DFT results

Q: What does GW (G0W0 from r2SCAN) give for HfZr₂S₆ [P3̄1m, trigonal] (in the unit cell of HfTi₂S₆)?
A: The calculated energy band gap is 1.19 eV.